Crystal	System	Theory	Remark	Result
3C-SiC	iron-for-silicon substitution, 3C polytype, charge +1, spin 1/2, about D2d symmetry, nucleus: Si with 4 C at 1.88 to 1.92 Å, 3.09 Å from the atom with the most spin, mean of 4 alike	DD-PBE0 on HSE06 geometries	the ground state is unsure; may be spin-contaminated; the isotropic part lacks core polarization	isotropic ²⁹Si hyperfine coupling a -24.7 MHz; axial ²⁹Si hyperfine coupling b (A∥ = a + 2b) -2.54 MHz
gas-phase reaction IrCl3 + NH3 → IrCl2(NH2) + HCl	-	CCSD(T)//PBE0-D3(BJ)	not checked against measurements; the program warned about an electronic state; a large T1 diagnostic; the products need a change of spin; the barrier from the reactants' complex may be much higher	activation enthalpy at 298 K (one step, from separated reactants) 8.8 kJ/mol
surface step Ni(CH2CHCH2)2* + H* → Ni(CH2CHCH2)* + CH3CHCH2* on the Ni/Si-terminated (010) surface of NiSi, indexed with axes b < a < c	-	harmonic transition-state theory on optB88-vdW//rev-vdW-DF2	the same calculation in rev-vdW-DF2 missed its lab check on barriers; a much lower path may exist; only an estimate, as no saddle converged	log10 of the forward rate constant in s⁻¹ (200 °C, per site at unit coverages) -7.5; log10 of the forward rate constant in s⁻¹ (300 °C, per site at unit coverages) -3.7; log10 of the forward rate constant in s⁻¹ (400 °C, per site at unit coverages) -1.0; log10 of the backward rate constant in s⁻¹ (300 °C, per site at unit coverages) -14.6
α-cristobalite SiO2(101) surface with 4.9 single silanol groups per nm²	band of the Si-O stretch of O bonded to Hf and Si (one mode per cell) at the reacting site after the step Hf-O-H* + InMe3 → Hf-O-InMe2* + CH4 (earlier: HfCl4 binds at O-H and loses Cl as HCl, then H2O replaces the grafted group's Cl with OH, releasing HCl (three times)), simulation cell of 1.6 nm²	DFT-PBEsol	the product may have lower forms	mean length of the stretching bonds 1.621 Å
hydroxylated anatase TiO2(001) at a terminal OH coverage of 4.7 nm⁻²	C atom (in C6H15O3Ti; bonded to 3 H and C; one of 3 alike) of the adsorbed product of the step O-H* + Ti(OEt)4 → O-Ti(OEt)3* + EtOH, at a coverage of 0.78/nm²	PBEsol ΔSCF on r2SCAN+rVV10 geometries	not checked against measurements; the real surface's full reconstruction is left out; the product may have lower forms	core-level C 1s binding-energy shift (relative to C bonded to 3 H and C in gaseous Ti(OEt)4) -0.18 eV
hydroxyl-covered (0001) face of alpha-Al2O3 bearing 15.3 bridged OH groups per square nanometre	N atom (in a molecule with no bond to the surface; bonded to C and N; accepting 2 H bonds from O) of intact adsorbed 1,2,4-triazole, at a coverage of 0.73/nm²	r2SCAN on r2SCAN+rVV10 geometries	-	Bader charge of N (ground state) -0.77 e; Bader charge of N (with the core hole, counting its charge) -0.76 e; adsorbate's gain of Bader electrons with the core hole (which overstates the charge transfer) 0.09
initially bare rutile SnO2(110), after adsorbing 14.0 H per nm²	1.29 nm² cell	r2SCAN+rVV10	a rebuilt layer, which a real surface needn't reach; electrons probably enter the slab's conduction band, so it's sensitive to the cell and method; from a provisional projection; sensitive to the slab's thickness	mean ICOHP of the intact back bonds to Sn before the modification (surface O bonded to 1 H of the added atoms) -5.48 eV; mean ICOHP of the intact back bonds to Sn after the modification (surface O bonded to 1 H of the added atoms) -3.58 eV
clean TiN(100) surface after addition of 22.4 O/nm²	recoil ejection of O from the surface, topmost O, bonded to 2 Ti atoms of the slab, initial velocity along the outward normal, 0.71 nm² supercell, T = 0 K	r2SCAN+rVV10 on r2SCAN geometries	not checked against measurements	frozen-atom removal energy (to take neutral O far away with every atom frozen) 8.87 eV